| Crystal | Space group | System | Method | Remark | Result |
|---|---|---|---|---|---|
| wurtzite ZnO | P63mc | S on O's site next to a vacancy of Zn, charge +1, spin 1/2, about C1 symmetry, nucleus: O with 1 S at 1.63 Å and 2 Zn at 2.09 to 2.14 Å, 1.63 Å from the atom with the most spin | HSE06 | - | p-projected spin magnetization within the atom's PAW sphere 0.071 electrons |
| Ni₂Al₃ | P3̄m1 | migration of the He interstitial | r2SCAN | not checked against measurements | activation energy for migration in the (001) plane neglecting zero-point energy 2.41 eV; zero-point-corrected activation energy for migration in the (001) plane 2.36 eV |
| reaction Ni(CH2CHCH2)(Cp)* → Ni(CH2CHCH)(Cp)* + H* on Al/Ni-terminated NiAl(110) precovered with 12.8 Al per nm² | - | 0.94 nm² surface supercell | optB88-vdW//rev-vdW-DF2 | the same calculation in rev-vdW-DF2 missed its lab check on clean surfaces' barriers; the surface itself rearranges | reaction barrier measured from the adsorbed reactant 1.00 eV; ETS relative to the gas-phase reactant -1.10 eV |
| hafnon (HfSiO₄) | - | P–Al defect pair (P_Si–Al_Si), charge +1, spin 1/2, about Cs symmetry, nucleus: Al with 4 O at 1.70 to 1.81 Å, part of the defect, 1.81 Å from the atom with the most spin | DD-PBE0 on HSE06 geometries | the isotropic part lacks core polarization | ²⁷Al isotropic hyperfine coupling constant -21.8 MHz; ²⁷Al anisotropic hyperfine constant b (A∥ = a + 2b) 1.46 MHz |
| missing O atom near the interface of amorphous La₂O₃ with amorphous HfO₂ | - | 2.3 Å deep in the a-La₂O₃ layer measured from interface 1, bonded to 4 La | HSE06 | one site in one model; the glass itself may hold the carrier; this method missed its lab check; includes rebonding | energy of the vertical 0 → -1 charge transition level measured from the valence band edge of amorphous La₂O₃ 4.91 eV; E(q = -1, geometry of q = 0) − E(q = -1, relaxed geometry) 0.84 eV; energy of the vertical -1 → 0 charge transition level measured from the valence band edge of amorphous La₂O₃ 3.38 eV; E(q = 0, geometry of q = -1) − E(q = 0, relaxed geometry) 0.69 eV; mass-weighted displacement ΔQ between charge states 0 and -1 9.6 amu^½ Å |
| In-Zn-O in the amorphous phase (In:Zn at. ratio 1:2) | - | O atom (neighbours In at 2.19 Å (which has 6 O), In at 2.19 Å (6 O), In at 2.26 Å (6 O), In at 2.39 Å (6 O); 2.49 Å from the defect) at interstitial H (charge -1; as H on metal; nearest metals Zn at 1.6 Å, In at 1.9 Å, Zn at 2.1 Å, Zn at 2.6 Å and Zn at 3.2 Å) | LAK on r2SCAN geometries | such values missed their lab check; a learned potential made the glass; usually not the lowest form at this charge | ¹⁷O quadrupole coupling C_Q (eQV_zz/h) 2.68 MHz; η (EFG) 0.47 |
| polar orthorhombic Hf₀.₅Zr₀.₅O₂ with Sn substituting for 6.25% of the cations | - | (111) thin film, in-plane biaxial strain -2%, one Hf₁₅Zr₁₅Sn₂O₆₄ quasirandom supercell, homogeneous ferroelectric switching along the polar/spacer layer-exchange path | HSE06 on r2SCAN+rVV10 geometries | not checked against measurements | energy barrier to polarisation reversal, ΔEb 37.6 meV per formula unit |
| bare InAs(110) | - | gain peak (mostly the antisymmetric C-H stretch of CH3 bonded to N) in the infrared difference spectrum (after less before, reacting groups only, field normal to the surface, 20 cm-1 line width) of the step SiMe3(NMe2) → SiMe3* + NMe2*, 1.6 nm² cell | r2SCAN+rVV10 | the product may have lower forms | harmonic normal-mode frequency 3035 cm⁻¹ |
| gaseous BMe2(acac) | - | name: (acetylacetonato)dimethylborane | binary-encounter-Bethe (BEB) theory on G0W0 levels//ωB97X-D3(BJ) | not checked against measurements | E(σ_max) for electron-impact ionization 76 eV |
| AlN | F4̄3m | Ca_Al at the (111) intrinsic stacking fault, charge state -1, relative to its bulk site on the lower-energy side of the polar fault | r2SCAN (VASP) | not checked against measurements; uncertain by about 0.02 eV from the potential step across the fault | segregation energy in a hexagonally stacked layer 0.3 Å from the fault centre towards the cation face 0.184 eV; E_site (hexagonal stacking, 2.2 Å from the fault midplane toward the anion face) 0.054 eV; segregation energy in a cubic-stacked layer 2.8 Å from the fault centre towards the cation face 0.311 eV; relative defect energy ΔE at a cubic (k) site 4.7 Å from the fault mid-plane towards the anion-polar face -0.085 eV; relative defect energy ΔE at a cubic (k) site 12.3 Å from the fault mid-plane towards the anion-polar face -0.002 eV |
| α-cristobalite SiO₂(101) slab bearing 4.9 single silanols (≡Si-OH) per square nanometer of surface | - | band of the bend of OH bonded to Si (mixed with the Si-O stretch of OH bonded to Si; motion of the slab's own bonds; one mode per cell) at the reacting site before the step O-MoCl4* + H2S → O-MoCl3(SH)* + HCl (earlier: MoCl5 binds at O-H and loses Cl as HCl), 1.6 nm² supercell | r2SCAN+rVV10 | not checked against measurements | infrared intensity per cell for polarization perpendicular to the surface 4.8 km/mol |
| ordered Hf₀.₅Zr₀.₅O₂ | P2₁ | Zn replacing Zr, chemically ordered alloy, elemental reservoirs (Δμi = 0 for all species) | rev-vdW-DF2 with HSE06 band edges | not checked against measurements | formation energy with the Fermi level at midgap 6.80 eV; defect charge state q (EF at midgap) -2 e |
| initially bare tetragonal SrTiO3(001), SrO-ended, after replacing 7.4 O per nm² by S | - | surface unit cell of 1.21 nm² | r2SCAN+rVV10 | a rebuilt layer, which a real surface needn't reach; from a provisional projection | avg. S–Ti ICOHP, added S bonded to 4 Sr and 1 Ti -3.05 eV; mean sulfur–titanium bond order ICOBI for newly added sulfur bonded to 4 strontium and 1 titanium 0.70; mean ICOHP(S–Sr) for added S with 4 Sr and 1 Ti neighbours -1.11 eV; average S–Sr bond order (ICOBI) for added S coordinated to 4 Sr and 1 Ti 0.15 |
| gas-phase abstraction Ir(cod)Cp + CH3 → Ir(cyclo[CH2CH2CHCHCH2CHCHCH])Cp + CH4 | - | cod: 1,5-cyclooctadiene | ωB97M-V//ωB97X-D3(BJ) | this method missed its lab check on activation energies | doublet TS enthalpy relative to isolated reactants (T = 298 K) 36.5 kJ mol⁻¹ |
| reactant complex of the gas-phase protolysis WHCp2(OH) + H2O → WCp2(OH)2 + H2 | - | S = 0 | ωB97X-D3(BJ) | - | length of the W–H bond that is cleaved in the reaction 1.70 angstrom; Mayer bond order (MBO) of the W–H bond cleaved during the reaction 0.90; length of the H–O bond that is cleaved in the reaction 0.99 angstrom; Mayer bond order (MBO) of the H–O bond cleaved during the reaction 0.96; W–O distance (bond formed in the reaction) 3.88 angstrom; W-O MBO (bond formed on reaction) 0.03 |
| NbAl₃ | I4/mmm | D0₂₂, equal biaxial tensile strain within the (110) plane, zero stress along the plane normal | r2SCAN | - | strain energy at 0.8% biaxial strain 2.2 meV atom⁻¹; strain energy at 2% biaxial strain 13.2 meV atom⁻¹; strain energy at 4% biaxial strain 49.8 meV atom⁻¹; strain energy at 6% biaxial strain 106.1 meV atom⁻¹; strain energy at 8% biaxial strain 178.3 meV atom⁻¹; strain energy at 10% biaxial strain 263.4 meV atom⁻¹ |